DFT results

barium silver gold antimonide (Ba2AgAuSb2) (Pc), +1% strain along the [100] axis, no transverse cell relaxation by DFT (PBEsol) (remark: without LO-TO splitting) -> top zone-centre optical mode 164 1/cm
intermetallic CrAl (Pm-3m) by HSE06 hybrid DFT (remark: not the ground state) -> density of states within about 0.2 eV of the Fermi energy 0.291 states/eV per atom, spin polarization near the Fermi level 0.97 %, maximum local spin moment 3.145 μB
Sn2ZrSe4Te2 (P3m1) by r2SCAN+rVV10+SOC -> cell volume per atom 28 Å³/atom
intermetallic Y2Pt3Zn (R-3m) by DFT (PBEsol) -> bulk elastic modulus 155 GPa
intermetallic WRuNi2 (I4/mmm) by MACE-MPA-0 (machine-learned potential) -> lowest zone-centre optic mode frequency (negative when imaginary) 113.3 1/cm
intermetallic Hf2W3Mn (R-3m), in the Hf2Cr3Mn lattice by r2SCAN meta-GGA -> nearest-neighbor distance averaged over all atoms 2.619 Å, ⟨d⟩ from the W site to its 6 NNs 2.481 Å
Ba3ZrSn2O9 (P-3m1) by r2SCAN meta-GGA (remark: doubtful) -> harmonic mean of the directional hole effective masses 1.168 m_e
LuTaN2O (Ima2) by SevenNet-0 (machine-learned potential) (remark: without LO-TO splitting) -> top zone-centre optical mode 769 1/cm
infinite-layer SrCuO2 (P4/mmm), +1.5% uniaxial strain along [100] by PBEsol+DMFT -> largest screened d-shell local moment in the paramagnetic phase 0.147 μB, largest equal-time local magnetic moment of any d shell 0.742 μB, QP mass enhancement 1.530
Ca3SrSiGeO8 (C2) by BLYP+D3(BJ) -> cell volume per atom 14 Å³/atom
rhodium zinc antimonide (Rh3Zn2Sb) (P-3m1) by HSE06 hybrid DFT -> lowest zone-centre optic mode frequency (negative when imaginary) 115.3 1/cm
SnGe4Si7 (P3m1) by PET-OMat-S (machine-learned potential) -> shear modulus (VRH average) 47.02 GPa, Hill Young's modulus EH 115.4 GPa, stiffness matrix element C11 138.2 GPa, stiffness matrix element C12 37.20 GPa, stiffness matrix element C13 33.33 GPa, stiffness matrix element C33 151.3 GPa
ZnGePAs (I212121) by DFT-LDA (remark: doubtful: it includes the strain energy of another functional's geometry) -> E_form -0.2 eV per atom
Y3Sc2Ga2N7 (R-3m) by r2SCAN meta-GGA -> lowest zone-centre optic mode frequency (negative when imaginary) 59.13 1/cm
zirconium rhodium silicide (Zr2Rh3Si) (R-3m) by N12 -> E_form -1.0 eV per atom
In2AlP2Bi (P-3m1) by r2SCAN meta-GGA -> calculated E_gap 0.0 eV
Lu2GaAl2N5 (I-4m2) by r2SCAN meta-GGA -> harmonic mean of the directional hole effective masses 1.254 m_e
POFCl2 (P21/c), at p = 6 GPa by GW (G0W0@HSE06) -> calculated Eg^dir 9.343 eV
MoRb2Cl4Br2 (I4/mmm) by MACE-MPA-0 (machine-learned potential) -> cell volume per atom 32 Å³/atom
strontium lanthanum niobium oxide (Sr2LaNbO6) (R-3) by HSE06 hybrid DFT -> calculated E_gap 4.8 eV
Cd2SnSiAs4 (I-42m) by PET-MAD-S 1.6 (machine-learned potential) -> bulk elastic modulus 58 GPa
BaO4IBr (Aea2) by r2SCAN meta-GGA -> effective mass of electrons 0.82 m_e
lithium silver scandium sulfide (LiAgSc2S4) (I-4) by DFT (PBEsol) -> bulk elastic modulus 48 GPa
intermetallic AgCd2Ga (R3m) by PET-MAD-S 1.6 (machine-learned potential) -> lowest zone-centre optic mode frequency (negative when imaginary) 18.69 1/cm
K4H2ClBr (P2/m), (001)-plane biaxial strain: +3%, cell clamped out of plane by r2SCAN meta-GGA -> lowest zone-centre optic mode frequency (negative when imaginary) 53.57 1/cm
Ca2HgNBi (P4/mmm) by r2SCAN meta-GGA -> calculated E_gap 0.0 eV
CaZn3Se4 (Pm) by WC (remark: doubtful: it includes the strain energy of another functional's geometry) -> E_form -0.9 eV per atom
magnesium aluminum germanide (Mg6AlGe) (P4/mmm) by LAK -> cell volume per atom 20 Å³/atom
Nb2Cu4TlKS8 (Pm), under biaxial strain of +1% in the (100) plane by r2SCAN meta-GGA -> calculated E_gap 1.7 eV
Zr4Pt4PbGeSn2 (Cm) by r2SCAN meta-GGA -> cell volume per atom 21 Å³/atom
silver copper hafnium selenide (AgCuHfSe3) (Cmcm), in the InCuHfSe3 lattice by DFT-LDA -> density of states within about 0.4 eV of the Fermi energy 0.103 states/eV per atom
zinc mercury tin arsenide (ZnHgSn2As4) (I-4) by DFT-LDA -> shear modulus (VRH average) 30.64 GPa, Hill Young's modulus EH 78.97 GPa, highest zone-center phonon frequency of the computed cell 238.0 1/cm, ΔH_mix relative to HgSnAs2 (I-42d) and ZnSnAs2 (I-42d) 4.604 meV per atom, Voigt-Reuss-Hill Poisson ratio ν_VRH 0.289, longitudinal wave speed cL in a polycrystal 3.992 km s⁻¹